DFT results

An In atom (bonded to 4 O; to 5 O without the defect; 2.53 Å from the defect) at an O vacancy (charge 0; the missing O was bonded to 4 In; nearest metals In at 1.8 Å, In at 2.2 Å, In at 2.3 Å, In at 2.5 Å and In at 3.7 Å) in amorphous multicomponent oxide with In, Ga and Zn cations in a mole ratio of 5:1:3 was studied in LAK on r²SCAN geometries (remark: such values missed their lab check, which had only other elements; a learned potential made the glass), where its QCC C_Q for In-115 equals 304 MHz. Within HSE06 on r²SCAN geometries, an In atom (bonded to 6 O at 2.13 to 2.40 Å) in amorphous In-Ga-Zn oxide (In:Ga:Zn = 10:1:1) (defect-free, quenched sample 4) (remark: such values missed their lab check, which had only other elements; a learned potential made the glass) is found to have a QCC C_Q for In-115 of 209 MHz.